Computed values

With r²SCAN+rVV10, we obtain for the Ru monomer on Mo(110) with a quarter of the first-layer atoms replaced by Sb (remark: the adatom is partly embedded, or the surface buckles under it; the added element's arrangement is assumed) a d_min(adatom–Mo) at the lowest-energy adsorption site of 2.35 Å, a zad − z_top(clean) at the lowest-energy site of 1.07 Å, a Bader charge at the preferred adsorption site of -0.59 e and an absolute Hirshfeld spin moment of the adatom at its most stable site of 0.00 Bohr magnetons.